Calculations on Ru(0001) on N-ended TaN(10−12) (tungsten carbide structure) with r²SCAN+rVV10 yield a work of separation of 3.07 J/m², a work of adhesion (at most twice the metal's surface energy) of 3.07 J/m², a contact angle of 93.1 degrees and a spacing of 1.57 Å.
Calculations on ZnO/Mg0.375Zn0.625O on GaN(10−10) with HSE06+SOC yield an electron barrier from the first layer into the second of 0.477 eV, a calculated first layer's gap of 2.47 eV and a calculated second layer's gap of 3.33 eV.
With r²SCAN+rVV10, we obtain for LaPt2 (100)/cubic CuI (110) (remark: this method failed a lab check: work of separation) a work of separation of 1.52 J/m².
With r²SCAN+rVV10 with HSE06 band edges, we obtain for PtSe2 on MoSi2N4 (remark: this method failed a lab check: barrier for holes) a hole barrier from the lower sheet into the upper of -0.158 eV.